First-principles data

Q: What does r2SCAN + defect scattering theory give for Ti on Ru's site in Ru2Al3 (I4/mmm) (remark: not checked against measurements)?
A: The orientationally averaged specific residual resistivity (dilute limit) is 28.1 μΩ cm per at.%, the specific residual resistivity along the a axis (dilute limit) is 19.5 μΩ cm per at.% and the out-of-plane (c-axis) residual resistivity per at.%, dilute limit is 45.2 μΩ cm per at.%.

Q: What does scalar-relativistic ωB97M-V give for an isolated system of one neutral sodium atom and one neutral lanthanum atom (lowest electronic state found, relative to the separate atoms) (remark: not checked against measurements)?
A: The E_int at R = 0.5 Å is 1143.9 eV, the E_int at R = 0.6 Å is 673.6 eV, the E_int at R = 0.7 Å is 408.9 eV, the E_int at R = 0.8 Å is 249.8 eV, the E_int at R = 0.9 Å is 157.7 eV and the E_int at R = 1 Å is 104.3 eV.

Q: What does r2SCAN ΔSCF on r2SCAN+rVV10 geometries give for a C atom (in C4H10O3P; bonded to 2 H and 2 C; C-C 1.52 Å) of reacted BuPO3H2 (split into C4H10O3P (on Si) and H (on O)) on dehydrated a-SiO2 surface carrying free OH groups (1.4 per nm²) alongside strained, exposed Si atoms (coverage 0.69 per nm²) (remark: not checked against measurements; one small patch, and a learned potential made the glass; the surface is metastable, as it has a lower form; other products may be lower)?
A: The core-level C 1s binding-energy shift (relative to C bonded to 2 H and 2 C in gaseous BuPO3H2, 1.52 and 1.52 Å from its heavy neighbours) is 0.01 eV, the initial-state part of the C 1s shift (relative to C bonded to 2 H and 2 C in gaseous BuPO3H2, 1.52 and 1.52 Å from its heavy neighbours) is 0.53 eV and the final-state (screening) part of the C 1s shift (relative to C bonded to 2 H and 2 C in gaseous BuPO3H2, 1.52 and 1.52 Å from its heavy neighbours) is -0.52 eV.

Task: estimate the transition-state theory on ωB97M-V//r2SCAN+rVV10 result for SiH3Cl adsorbed on amorphous Si3N4 with surface densities of 4.3 NH2 and 4.3 NH per nm² (1.16 nm² cell, gas at 10 Pa) (remark: not checked against measurements; one patch of a glass that a learned potential made; the slab has a lower form).
Answer: log10 of the equilibrium fractional coverage of the molecular (non-dissociated) precursor state at 250 °C, ignoring its reactions -5.3

Task: estimate the PBEsol + Landauer transport result for interstitial O at the asymmetric 64° grain boundary (8 -9 1 12)/(3 2 -5 -18) in hcp Ru (site ranked 99 of 159 from the most stable by a learned potential, 0.8 solute atoms per nm²) (remark: the same calculation in r2SCAN missed its lab check on pure metals' clean boundaries).
Answer: segregation-induced change in GB specific resistance 0.070 fΩ m², resistance–area product (RA) 0.762 fΩ m², average probability that an electron coming from the (8 -9 1 12) grain is reflected 55.8 %, average probability that an electron coming from the (3 2 -5 -18) grain is reflected 57.6 % and G/A (Landauer) 0.7439 ×10¹⁵ S/m²

Q: What does r2SCAN + T-matrix and Boltzmann transport give for a N_O center in periclase (MgO) (charge -1, no free-carrier scattering) (remark: this method missed its lab check on dopants that give free carriers; the defect's scattering is probably a little low)?
A: The defect concentration for a 10% reduction in lattice thermal conductivity at room temperature is 2.4e+20 cm^-3.

Q: What does optB88-vdW//rev-vdW-DF2 give for cyclo[CCHCHCHCHCH] adsorbed on Si-terminated C49-TiSi2(021) (axes a < c < b) (remark: the same calculation in rev-vdW-DF2 missed its lab check)?
A: The reaction energy of formation from gaseous CH4 and gaseous H2 is 5.80 eV.

Task: estimate the DFT (PBEsol) result for Ta3Al2C (P4132) (r2SCAN structure).
Answer: mean Fermi velocity v_F 3.11 ×10⁵ m/s

Q: What does r2SCAN with half a core hole give for an O atom (neighbours Ga at 1.86 Å (which has 4 O), Ga at 1.87 Å (4 O), In at 2.18 Å (6 O)) in amorphous phase of In-Ga-Zn-O with 4:2:3 cation stoichiometry (defect-free, quenched sample 3, 1 eV broadening, energy scale calibrated to ZnO's measured peak) (remark: such values missed their lab check; a learned potential made the glass)?
A: The leading-edge position of the O K-edge XAS at σ_abs = 0.25 Mb is 532.40 eV, the normalized first moment of the O K-edge XAS spectrum over 528–548 eV is 539.06 eV, the photon energy of the 1st of 3 absorption maxima at the oxygen K edge is 534.7 eV, the O K-edge NEXAFS peak energy (2nd peak out of 3) is 538.6 eV and the O K-edge absorption peak energy (3rd of 3 peaks) is 544.2 eV.

Task: estimate the r2SCAN meta-GGA result for a near-interfacial H_i defect in the SiO2-on-4H-SiC(1-100) structure (1.8 Å into the amorphous SiO2 from interface 1, bonded to 1 O at charge +1, bonded to 1 O at charge -1) (remark: one site in one model; the H stays a proton, with its electrons on the stack's own atoms; the same calculation in HSE06 missed its lab check).
Answer: defect level (+1/0) above E_V of 4H-SiC 0.95 eV and defect level (0/-1) above E_V of 4H-SiC 1.24 eV

Task: estimate the harmonic transition-state theory on RPBE//rev-vdW-DF2 result for the reaction SiCl2CH3* → CH3* + SiCl2* on Si-terminated TiSi(210) (axes b < c < a).
Answer: log10 k_fwd (s⁻¹) at 200 °C -0.7, log10 k_fwd (s⁻¹) at 300 °C 1.7, log10 k_fwd (s⁻¹) at 400 °C 3.4 and 300 °C reverse rate constant per site at unit coverages, log10(k/s⁻¹) 10.1

Task: estimate the transition-state theory on optB88-vdW//r2SCAN+rVV10 result for the reaction aniline → NHPh* + H* (by N-H scission) on m-ZrO2(-111) hydroxylated with 4.5 bridging OH nm⁻² (1.33 nm² cell, gas at 10 Pa) (remark: r2SCAN+rVV10 missed its lab check on sticking probabilities; includes a rearrangement of the surface; with estimated vibrations).
Answer: log10 of the first-order rate constant for reaction of the adsorbed species, in s⁻¹, at 250 °C 4.6

Task: estimate the r2SCAN meta-GGA result for a Zn atom (neighbours O at 1.94, 1.94, 1.95 and 1.98 Å; nearest metal Zn at 3.03 Å; 2.07 Å from the defect) at an O vacancy (charge +2; the missing O was bonded to 1 In, 1 Ga and 1 Zn; nearest metals In at 1.7 Å, Zn at 2.1 Å, Zn at 3.0 Å, Ga at 3.1 Å and Ga at 3.4 Å) in amorphous InGaZnO4 (remark: such values missed their lab check; a learned potential made the glass; includes a lasting rearrangement of the glass).
Answer: nuclear quadrupole coupling constant C_Q of ⁶⁷Zn -11.1 MHz and η (EFG) 0.65

Task: estimate the HSE06 hybrid DFT result for a Co_Hf center in monoclinic HfO2 (net spin 2 μB at charge +1 and 3 μB at charge 0, in a metastable form at charge 0) (remark: the same atoms are lower as another defect; the spin is unsure; a lower electronic state was found; the host also self-traps holes; such barriers missed their lab check, and real ones can be far lower).
Answer: classical hole capture barrier at charge 0 from the configuration coordinate diagram 0.02 eV and Marcus barrier for valence-band hole capture by the 0 charge state 0.03 eV

Task: estimate the harmonic transition-state theory on r2SCAN+rVV10//rev-vdW-DF2 result for *CH3N(CH3)CHC(CH2)O + *O → *CH3N(CH2)CHC(CH2)O + *OH on Cu(111) (remark: the same calculation in rev-vdW-DF2 missed its lab check on barriers).
Answer: log10 of the forward reaction rate per site in s⁻¹ at unit coverages and 200 °C 7.5, log10 of the forward reaction rate per site in s⁻¹ at unit coverages and 300 °C 8.5, log10 of the forward reaction rate per site in s⁻¹ at unit coverages and 400 °C 9.3 and 300 °C reverse rate constant per site at unit coverages, log10(k/s⁻¹) 6.8

Q: What does PBE0-D3(BJ)//ωB97X-D3(BJ) give for an intermediate of the gas-phase ligand exchange Ru(EtCp)(dmpd) + Al(CH3)3 → Ru(EtCp)(CH3) + Al(dmpd)(CH3)2 (singlet, with both the old and the new bonds; dmpd: 2,4-dimethylpentadienyl) (remark: not checked against measurements)?
A: The H(298 K) − ΣH(free reactants, 298 K) is -7.3 kJ/mol.

Q: What does DFT (PBEsol) give for Ta_6 on bare Si(100)-p(2×2) featuring buckled surface dimers, no passivation (lowest form found, unreacted with the surface) (remark: the same calculation in r2SCAN+rVV10 missed its lab check; an atom lies within the surface; a larger cell may hold a lower, longer shape; rests on an intact structure that is metastable against reacting with the surface; the flat form isn't level)?
A: The ΔE per atom relative to bulk metal is 0.94 eV, the cluster binding energy per atom with respect to atoms in vacuum (> 0 if bound) is 8.00 eV, the ΔE of fission into supported clusters of size 4 and 2 is 1.88 eV and the ΔE of fission into supported clusters of size 3 and 3 is 2.84 eV.

Q: What does harmonic transition-state theory on r2SCAN+rVV10//rev-vdW-DF2 give for the reaction SiH2* → SiH* + H* on Co/Si-terminated CoSi(100) (remark: the same calculation in rev-vdW-DF2 missed its lab check on barriers; the slab's lower magnetic state isn't used)?
A: The log10 k_fwd (s⁻¹) at 200 °C is 9.8, the log10 k_fwd (s⁻¹) at 300 °C is 10.5, the log10 k_fwd (s⁻¹) at 400 °C is 11.0 and the 300 °C reverse rate constant per site at unit coverages, log10(k/s⁻¹) is 13.1.

Q: What does LAK ΔSCF on r2SCAN geometries give for an O atom (neighbours Zn at 1.98 Å (which has 3 O), In at 2.08 Å (6 O), In at 2.16 Å (6 O); 3.37 Å from the defect) at an O vacancy (charge 0; the missing O was bonded to 1 In and 2 Zn; nearest metals In at 1.8 Å, Zn at 1.8 Å, Zn at 2.2 Å, Zn at 2.8 Å and In at 3.4 Å) in amorphous In-Ga-Zn oxide (In:Ga:Zn = 1:1:2) (remark: not checked against measurements; a learned potential made the glass)?
A: The O 1s core-level shift (CLS) from the mean O binding energy in the pristine film is -1.13 eV.

Task: estimate the rev-vdW-DF2 on r2SCAN+rVV10 geometries result for Rh adatom on free-standing single-layer 1H-MoS2 under 6% biaxial tensile strain, with one S vacancy in the top face and one in the bottom face as close as possible (remark: the same calculation in r2SCAN+rVV10 missed its lab check).
Answer: binding energy at the most stable site, relative to the free atom (positive = bound) 6.46 eV, transition-state energy relative to the isolated atom, for passage through the sheet -6.16 eV, energy of the lowest-energy site referenced to the adatom on the pristine sheet -2.72 eV and energy relative to an adatom on the pristine sheet at the transition state for passing through -2.41 eV

Q: What does r2SCAN meta-GGA give for N at a vacancy trap site in Nb (Im-3m) (vacancies in equilibrium, under 1 bar each of NH3 and H2, if no compound forms) (remark: not checked against measurements; beyond the dilute limit, so only a formal value)?
A: The log10 of the equilibrium concentration of dissolved N in atoms per host atom at 400 °C is -0.1 and the log10 of the equilibrium concentration of dissolved N in atoms per host atom at 800 °C is 1.1.

Q: What does rev-vdW-DF2 give for NH3 adsorbed on Ir(211) (remark: this method missed its lab check on binding energies)?
A: The harmonic ΔG_ads at 200 °C, 10 Pa is -0.31 eV, the harmonic ΔG_ads at 300 °C, 10 Pa is -0.09 eV and the harmonic ΔG_ads at 400 °C, 10 Pa is 0.13 eV.

Q: What does rev-vdW-DF2 give for H2* → 2 H* on F-precovered Mo(321) (10.8 F/nm²) (1.11 nm² cell) (remark: this method missed its lab check on clean surfaces' barriers; it binds differently on the clean surface)?
A: The TS energy shift, covered minus clean surface, gas-referenced is 0.75 eV.

Q: What does r2SCAN meta-GGA give for Ia-3 In2O3 with 9.5×10²⁰ Nb atoms/cm³ occupying 3.12% of the In positions (periodic array of neutral dopants, site beside 6 O, at the undoped r2SCAN lattice, site symmetry 2, no spin-orbit coupling) (remark: not checked against measurements; another form is close in energy, and other methods may prefer it)?
A: The Fermi level position above the conduction band edge of the undoped host in the rigid-band approximation (RBA) at the same electron count is 1.691 eV and the N(E_F) of the undoped host with rigid bands filled to the same electron concentration is 2.4e+21 per eV per cm³.